First-principles data

Within HSE06 (relaxed in HSE06), a-InGaZnO (In:Ga:Zn = 10:1:1) with one O atom replaced by N (O site, d(In–O) = 2.01, 2.12, 2.14 Å in the defect-free cell) (remark: a learned potential made the glass; not checked against measurements, and a related check on crystals missed; one site in one model) is found to have an effective correlation energy U_eff of 0.16 eV.

a C vacancy near the interface of SiO2 on the polar faces of 4H-SiC (6.4 Å into the 4H-SiC from interface 1, the Si face, (0001), of 4H-SiC against SiO2, at a site bonded to 4 Si) was studied in HISS (remark: one site in one model; the same calculation in HSE06 missed its lab check), where its effective Hubbard correlation energy U of the defect at charge +1 equals 0.07 eV, its effective Hubbard correlation energy U of the defect at charge 0 equals 1.14 eV and its effective Hubbard correlation energy U of the defect at charge -1 equals 0.06 eV.

O interstitial in amorphous In-Ga-O (In:Ga = 3:1) (site hosting a peroxide (O₂²⁻) unit at defect charge 0, one O lying 2.20 and 2.24 Å from two In atoms, the other 1.89 Å from Ga and 2.14 Å from In) was studied in HSE06 (relaxed in HSE06) (remark: a learned potential made the glass; not checked against measurements, and a related check on crystals missed; one site in one model), where its effective correlation energy U_eff equals -0.51 eV.

Within HSE06 hybrid DFT, nitrogen vacancy near the interface of silicon (001) with Si₄O₅N₂ (3.4 Å from interface 1 in a-Si₄O₅N₂, coordinated by 3 Si) (remark: one site in one model; the defect moves or rebonds away from this site; includes a wider rearrangement of the stack; this method missed its lab check) is found to have an effective Hubbard correlation energy U of the defect at charge 0 of 0.07 eV.